Simulation summary

At the DFT-r2SCAN level, RhRbF4 (#140) shows a magnetic moment of 0.00 μB per atom.
At the r²SCAN+U level, Mn2K3O8 (#166) (remark: the magnetic order is undecided) shows a magnetic moment of 0.08 μB per atom.
According to r²SCAN+U, Mo2Al3Li5O10 (#7) (remark: the magnetic order is undecided) has a magnetic moment of 0.00 μB per atom.
According to r²SCAN+rVV10, SrN6 (#97) has a magnetic moment of 0.00 μB per atom.
According to DFT-HSE06, TiMgN2 (#166) has a magnetic moment of 0.00 μB per atom.
At the DFT-PBE level, Fe2CoRh (F-43m) shows a magnetic moment of 2.10 μB per atom.
According to DFT-r2SCAN, K2Na8O5 (I4/m) has a magnetic moment of 0.00 μB per atom.
At the DFT-r2SCAN level, Mn4KSb3 (#123) shows a magnetic moment of 0.00 μB per atom.
According to DFT-HSE06, Fe11CaO16 (#115) has a magnetic moment of 0.79 μB per atom.
According to r²SCAN+U, CrBaKF6 (#156) (remark: the magnetic order is undecided) has a magnetic moment of 0.33 μB per atom.
According to r²SCAN+rVV10, Tl3O3F (#6) has a magnetic moment of 0.00 μB per atom.
At the r²SCAN+D4 level, 1T-IrTe2 shows a magnetic moment of 0.00 μB per atom.
At the r²SCAN+D4 level, N4S4O3 (#42) shows a magnetic moment of 0.00 μB per atom.
At the DFT-r2SCAN level, ReRb2F6 (#225) shows a magnetic moment of 0.00 μB per atom.
According to BEEF-vdW, Mg3Sb2 (P-4m2) has a magnetic moment of 0.00 μB per atom.
At the r²SCANh level, BCN (#36) shows a magnetic moment of 0.00 μB per atom.
According to DFT-r2SCAN, GaIn2Mn3Y3 (#189) has a magnetic moment of 0.00 μB per atom.
At the DFT-r2SCAN level, NaClO2 (C2/c) shows a magnetic moment of 0.00 μB per atom.
At the DFT-r2SCAN level, CoU (#199) shows a magnetic moment of 0.00 μB per atom.
According to r²SCAN+rVV10, Ga2HfF6 (R-3) has a magnetic moment of 0.00 μB per atom.
At the DFT-r2SCAN level, Sr2SiO3(CO3) (P21) shows a magnetic moment of 0.00 μB per atom.
According to r²SCAN+D4, C3O3N3Cl3 (C2) has a magnetic moment of 0.00 μB per atom.
At the DFT-HSE06 level, Cd2SeS (P3m1) shows a magnetic moment of 0.00 μB per atom.
According to r²SCAN+rVV10, CuYOSe (#129) has a magnetic moment of 0.00 μB per atom.